Within rev-vdW-DF2, HCN_ads → CH_ads + N_ads on silicon-terminated CoSi2(111) (remark: not checked against measurements; the surface itself rearranges) is found to have a reaction energy with each species adsorbed separately of 1.28 eV.
Within HSE06-D3(BJ)//r2SCAN+rVV10, the reaction O-H* + HfCp2Me2 → O-Hf(C5H5)Me2* + CpH (HfCp2Me2 = bis(cyclopentadienyl)dimethylhafnium) on amorphous MoO3 with 4.1 OH/nm² (model of the native oxide on Mo) (1.46 nm² cell) (remark: not checked against measurements; one patch of a glass that a learned potential made) is found to have an overall energy change of reaction from isolated reactants to isolated products of -0.70 eV.
Within r2SCAN+rVV10//rev-vdW-DF2, the reaction CH3OH* + I* → CH3O* + HI* on the Mo(321) surface (remark: not checked against measurements) is found to have a reaction energy with each species adsorbed separately of 0.88 eV.
Within rev-vdW-DF2, the decomposition step of surface-bound cyclic CCCH2CH2CCHCH2CH to cyclic CCCH2CH2CCCH2CH plus adsorbed H on Rh(211) (remark: not checked against measurements) is found to have a reaction energy with each species adsorbed separately of -0.66 eV.
the reaction AlH(N(CH3)3)* → AlH* + N(CH3)3* on Ir(111) was studied in r2SCAN+rVV10//rev-vdW-DF2 (remark: this method puts whole depositions too far uphill; a bond is so stretched that an adsorbate may be little more than its pieces), where its reaction energy with each species adsorbed separately equals 0.55 eV.
Within RPBE//rev-vdW-DF2, the reaction iPr-amd* → CH3CH(CH2)NC(CH3)NCH(CH3)CH3* + H* on Co/Si-terminated CoSi(100) (iPr-amd: N,N'-diisopropylacetamidinate) (remark: not checked against measurements) is found to have a reaction energy with each species adsorbed separately of 0.26 eV.
Within rev-vdW-DF2, the bimolecular surface reaction of Al(CH3)2 and RuCl4 adsorbates to Al(CH3)2Cl and RuCl3 adsorbates on the (0001) face of ruthenium (remark: this method puts whole depositions too far uphill) is found to have a reaction energy with each species adsorbed separately of 0.42 eV.
the reaction CH3CHCO* + O* → CH2CHCO* + OH* on the Co(0001) surface was studied in r2SCAN+rVV10//rev-vdW-DF2 (remark: not checked against measurements), where its reaction energy with each species adsorbed separately equals -0.37 eV.
the reaction Al(C2H5)3* + Ti(N(CH3)2)2Cl2* → Al(C2H5)3Cl* + Ti(N(CH3)2)2Cl* on Al-terminated γ-TiAl(110) was studied in optB88-vdW//rev-vdW-DF2 (remark: this method puts whole depositions too far uphill), where its reaction energy with each species adsorbed separately equals 0.13 eV.
The reaction N-H* + Ru(cymene)(chd) → N-Ru(cymene)(chd·H)* (Ru(cymene)(chd) = (1,3-cyclohexadiene)(p-cymene)ruthenium) on a-Si3N4 with an areal density of 4.3 per nm² for NH2 and 4.3 per nm² for NH (1.16 nm² cell) was studied in optB88-vdW//r2SCAN+rVV10 (remark: not checked against measurements; its edge-sharing tetrahedra may be unusually reactive; one patch of a glass that a learned potential made; the slab has a lower form), where its reaction energy from the separated reactants to the adsorbed products equals -0.52 eV.
the reaction AlH(Cp)* → AlH* + (Cp)* on Al-terminated RuAl(100) was studied in rev-vdW-DF2 (remark: this method puts whole depositions too far uphill), where its reaction energy with each species adsorbed separately equals -0.11 eV.
Within rev-vdW-DF2, the reaction SiCH3* → CH3* + Si* on Cu(111) (remark: not checked against measurements) is found to have a reaction energy with each species adsorbed separately of 1.12 eV.